1. Nb4W3Cr (P4/mmm): r2SCAN meta-GGA average Nb Bader charge 0.60 e, average W Bader charge -0.72 e, average Cr Bader charge -0.27 e
2. C12H16N2O5 (P-1): r2SCAN+rVV10 occupation n_2p per C atom 2.6, occupied C 2p band centre relative to the VBM -4.81 eV, occupation n_1s per H atom 0.6, occupied H 1s band centre relative to the VBM -5.37 eV, occupation n_2p per O atom 4.7, occupied O 2p band centre relative to the VBM -2.96 eV
3. KSrGeCl5 (C2/c): r2SCAN+rVV10 average Bader volume of K 21.9 Å^3, average Bader volume of Sr 19.0 Å^3, average Bader volume of Ge 19.3 Å^3, average Bader volume of Cl 34.6 Å^3
4. Ca6Au5Ge (Cmmm): r2SCAN meta-GGA G 25.5 GPa, elastic modulus (E) 66.3 GPa, Poisson's ratio (μ) 0.30, ρ_calc 7.63 g/cm^3, K 54.9 GPa, universal elastic anisotropy (AU) 0.01
5. Ag2HgSnTe3S (Cm): r2SCAN+rVV10 effective mass of electrons 0.12 m₀
6. Zn3Sn (P-1): r2SCAN meta-GGA average Bader volume of Zn 16.6 Å^3, average Bader volume of Sn 27.4 Å^3
7. Ba3Sr12Mg (P4/mmm): r2SCAN meta-GGA formation energy per atom 0.03 eV atom⁻¹
8. UBi (R-3m): r2SCAN+rVV10 reflectivity (450 nm) 38 %, reflectivity (550 nm) 38 %, reflectivity (633 nm) 37 %, reflectivity (650 nm) 37 %
9. (H3O)Br·H2O (P2_1/c): r2SCAN+rVV10 energy separation between the two highest valence bands 0.00 eV
10. Li3AlF6 (C2/c): r2SCAN meta-GGA average Bader volume of Li 3.0 Å^3, average Bader volume of Al 3.0 Å^3, average Bader volume of F 14.0 Å^3
11. Ba2SmReO6 (Fm-3m): r2SCAN meta-GGA L* value 37, redness (a*) -4, yellowness (b*) -12, chroma in the CIE L*a*b* colour space 13
12. LaCo2Ni (R3m): r2SCAN meta-GGA slope of ln(magnetic moment) vs. ln(volume) 0.99, K 87.2 GPa